DFT-r2SCAN predicts that an O atom (bonded to 1 In and 2 Ga; 3.02 Å from the defect) (the higher in coupling of 2 such) at interstitial H (charge +1; as a hydroxyl; nearest metals Ga at 2.5 Å, Ga at 2.6 Å, In at 2.6 Å, Ga at 2.9 Å and Zn at 3.1 Å) in amorphous InGaZnO4 (remark: such values missed their lab check; a learned potential made the glass) has a ¹⁷O QCC (C_Q) of 4.66 MHz and a quadrupolar asymmetry of 0.50.
rev-vdW-DF2//r²SCAN+rVV10 predicts that the etch step (*O)3Si(OH) + H2O(g) → (*O)2Si(OH)2 + *OH (H2O breaking the Si-O back bond) on amorphous SiO2 with a surface concentration of 1.4 free –OH sites/nm² (initial coordination shell of the reacting Si: 4 O at 1.62, 1.64, 1.64 and 1.66 Å, scissile bond 1.66 Å, supercell area 1.45 nm²) (remark: not checked against measurements; one patch of a glass that a learned potential made; one site of one small amorphous model; other bonds change too; the surface is metastable, as it has a lower form) has a product energy relative to the separated reactants of -1.70 eV.
r²SCAN+rVV10 gives wurtzite AlN with 4.17% Y on the cation sublattice (no applied stress, one SQS realization with cell contents Al46Y2N48) a mass per unit volume of 3.402 g cm⁻³, an effective polar phonon frequency perpendicular to c of 657 1/cm and an effective frequency of polar phonons polarized along c of 597 1/cm.
LDA on r²SCAN geometries gives glide on (0001) with slip vector 1/3[1-100] in hexagonal AlN (P63mc, #186) (slip between the narrowly spaced planes (glide set), biaxial in-plane strain of +2%) (remark: not checked against measurements) an unstable stacking energy, atoms relaxed only perpendicular to the fault plane of 2280 mJ/m² and a GSFE at full slip (normal relaxation only) of 266 mJ/m².
HSE06 on r²SCAN+rVV10 geometries predicts that a free-standing (100) film of 6 cation layers cut from polar orthorhombic (Pca21) ZrO2 (polar axis c, at -1.5% biaxial strain, bare) (remark: this method missed its lab check; the k-mesh can miss a band edge) has an IP (bulk VBM, average of both sides) of 8.65 eV.
DFT-HSE06 predicts that the O_i-In_Si complex in diamond cubic Si (charge 0, spin 1/2, about Cs symmetry, nucleus: Si with 4 Si at 2.35 to 2.36 Å, 7.47 Å from the atom with the most spin) (remark: the isotropic part lacks core polarization) has a Fermi-contact hyperfine coupling a for silicon-29 of -24.1 MHz and a b(²⁹Si) (A∥ = a + 2b) of -3.65 MHz.
B3LYP-D4/C-PCM predicts that the first transition state (TS1) along the pathway by which HCl breaks the Ge–O bond of Ge(OH)3-OGeH3 (a cluster representing GeO2) in water (3 further explicit waters, etchant at 1 mol/L, its parts already together, associative path; at this point: Ge-Cl forms and H transfer) has an interatomic distance r(Ge-O) for the bond to the departing group of 1.869 Å, an imag. freq. (abs. value) of 540 1/cm, a Ge···Cl distance for the bond being formed of 2.459 Å and an angle between the forming bond and the leaving-group bond of 180 °.
rev-vdW-DF2 predicts that the reaction Ru(Me-amd)(CO)2* → Ru(CO)2* + Me-amd* on Ru(10-15) (Me-amd: N,N'-dimethylacetamidinate) (remark: this method puts whole depositions too far uphill) has a surface reaction energy ΔE, each adsorbate in its own cell of -0.21 eV.
DFT-PBEsol gives a supported Au_4 cluster on hydroxylated α-Al2O3(0001) at a bridging-OH density of 15.3 nm⁻² (without surface reaction) (remark: the same calculation in r2SCAN+rVV10 missed its lab check; the flat form may be barely stable, or a saddle; the flat form isn't level) an energy of the heaped or upright form less the flat-lying form of -1.20 eV.
ωB97M-V without VV10//ωB97X-D3(BJ) gives gaseous Si(NMe2)2(OEt) (name: bis(dimethylamido)(ethoxo)silicon) (remark: not checked against measurements) a mean static electronic polarizability volume α′ of 19.3 Å^3.
B2GP-PLYP-D3(BJ)//ωB97X-D3(BJ) predicts that C2F4(g) + e⁻ → CF2⁻(g) + CF2(g) (parent molecule: tetrafluoroethylene) (remark: not checked against measurements) has an Eth (thermochemical, 0 K) of 2.74 eV.
r²SCAN + harmonic transition-state theory predicts that N_i migration in orthorhombic TiSi2 (Fddd, #70) (minimum-D direction [001], a = shortest axis, c = longest axis) (remark: not checked against measurements) has a base-10 logarithm of the diffusivity D (m²/s) at 100 °C of -20.2, a base-10 logarithm of the diffusivity D (m²/s) at 400 °C of -14.2, a base-10 logarithm of the diffusivity D (m²/s) at 800 °C of -11.3, an apparent activation energy of the diffusion coefficient at 400 °C of 1.01 eV and a log₁₀[D₀/(m² s⁻¹)] at 400 °C of -6.6.
scalar-relativistic r²SCAN predicts that the Ne + Ti system (two neutral atoms in free space) (lowest potential curve found, separated-atom asymptote set to zero) (remark: not checked against measurements; r2SCAN's free Ti atom has a configuration that isn't the lowest in CCSD(T)) has an E_int at R = 1.3 Å of 13.01 eV, an E_int at R = 1.4 Å of 8.433 eV, an E_int at R = 1.5 Å of 5.382 eV, an E_int at R = 1.6 Å of 3.484 eV, an E_int at R = 1.8 Å of 1.487 eV and an E_int at R = 2 Å of 0.624 eV.
rev-vdW-DF2 predicts that TaF3 on the Si-terminated (10-12) surface of TaSi2 (remark: some starts fell apart, so it may be short-lived) has a minimum bond length from adsorbed-species tantalum to surface silicon of 2.64 Å, a nearest-neighbour distance from adsorbate Ta to surface Ta of 2.97 Å, a minimum bond length from adsorbed-species fluorine to surface tantalum of 2.13 Å and a length of the longest Ta-F bond within the adsorbed species of 2.11 Å.
r²SCAN+rVV10 with HSE06 band edges gives F on S's site in 1T-HfS2 (P-3m1) (with the pure elements as reservoirs) (remark: not checked against measurements) a formation energy with the Fermi level at midgap of -2.58 eV and a favored charge state for the Fermi level at the gap center of 1 e.
rev-vdW-DF2//r²SCAN+rVV10 predicts that the reaction Zn* + 2 F* + SiCl4(g) → Zn vacancy + ZnFCl(g) + SiFCl3(g) at a top Zn atom (originally bonded to 5 F) on (110)-oriented ZnF2 surface (1.65 nm^2 surface supercell) (remark: r2SCAN+rVV10 missed its lab check on which materials etch) has a total reaction energy per atom removed of 2.00 eV.
r²SCAN+rVV10 predicts that an N atom (bonded to 2 C and Hf, and to Al of the surface; one of 2 alike) of intact adsorbed Hf(NMe2)4 on bare NiAl(110) (coverage 1.08 per nm²) has a length of the shortest nitrogen–carbon bond of 1.47 Å, a d_max(N–C) of 1.48 Å, a bond length d(N-Hf) of 2.34 Å, a N(adsorbate)-Al(surface) bond distance of 1.99 Å and a height above the topmost non-hydrogen atom of the adsorbate-free surface of 2.4 Å.
DFT-HSE06 predicts that interstitial W in monoclinic HfO2 (P21/c) (charge -1, spin 1/2, about C1 symmetry, nucleus: Hf with 7 O at 2.07 to 2.24 Å, 2.88 Å from the atom with the most spin) (remark: hardly checked against measurements for such a metal; the isotropic part lacks core polarization) has a ¹⁷⁷Hf principal hyperfine coupling constant (smallest in magnitude) of -6.48 MHz, a ¹⁷⁷Hf A-tensor eigenvalue of intermediate magnitude of -7.02 MHz and a principal component of A(¹⁷⁷Hf) with the largest absolute value of -8.63 MHz.
r²SCAN+rVV10//rev-vdW-DF2 predicts that the fragmentation of adsorbed SiH3SiH2 into SiH3 and SiH2 adspecies on Si-terminated CoSi2(111) (remark: not checked against measurements; a bond is so stretched that an adsorbate may be little more than its pieces) has a surface reaction energy ΔE, each adsorbate in its own cell of -0.26 eV.
r²SCAN-D4//ωB97X-D3(BJ) gives gaseous MoF2Cl⁺ (triplet, cation of: chlorodifluoromolybdenum) (remark: the singlet is spin-contaminated, so the true gap is probably about twice this) a singlet energy relative to the triplet (without ZPE) of 0.23 eV.
PBE0-D3(BJ) gives the gas-phase reaction In(CF3)Cl2 → InCl2 + CF3 a d(In-C) to the leaving ligand in the reactant of 2.210 Å, a sum of Wiberg-Mayer bond orders to the leaving ligand of 0.73, a relaxed bond force constant k_relaxed for the bond that dissociates of 172 N/m, a Σq_Bader over the atoms of the leaving ligand, reactant state of -0.39 e and an electronic bond dissociation energy without fragment relaxation of 233 kJ/mol.
HSE06 ΔSCF predicts that an O atom (bonded to 2 Al at 1.79 to 1.89 Å and 1 Zn at 1.90 Å; 2.9 Å from the defect's centre; 0.1 Å into the amorphous InGaZn4O7 from the interface) at C on O's site with added H (charge +3; 1.8 Å into the amorphous InGaZn4O7 from the interface) in a stack of bilayer of a-Al2O3 on top of a-InGaZn4O7 (remark: atoms' shifts narrowly missed their lab check; one small model of the interface; includes a wider rearrangement of the stack; a lower structure may be missing) has an O 1s BE shift vs. the same atom without the defect of 0.22 eV.
LDA on r²SCAN geometries gives the coherent (111) twin boundary in tetragonal TiAl (P4/mmm, #123) (remark: not checked against measurements) a planar fault energy of 70.3 mJ/m².
ωB97X-D3(BJ) predicts that gaseous MoMeF2⁻ (quintet, anion of: difluoro(methyl)molybdenum) has a zero-point energy EZP of 1.002 eV, a harmonic wavenumber of the lowest-frequency vibration of 45 1/cm and a highest harmonic frequency of 3067 1/cm.